Computed values

DFT (PBEsol) gives Ti2Rh5Si (Pbam) a density of electronic states g(E) within roughly 0.4 eV on either side of the Fermi level of 0.401 states/eV per atom, a Hill shear modulus of 112.5 GPa, a VRH-averaged elastic modulus E of 293.7 GPa and a VRH Poisson's ratio of 0.305.